Calculated properties

| formula | case | theory | remark | shortest bond length Zr-O [Å] | longest bond length Zr-O [Å] | shortest bond length Zr-F [Å] | longest bond length Zr-F [Å] |
|---|---|---|---|---|---|---|---|
| fluorinated monoclinic ZrO2(-111), with 18.0 F per nm² | surface Zr atom (bonded to 3 O and 4 F; 2.3 Å below the surface's top heavy atom; one of 3 alike) | r²SCAN+rVV10 | the surface is metastable, as it has a lower form | 1.97 | 2.24 | 2.01 | 2.36 |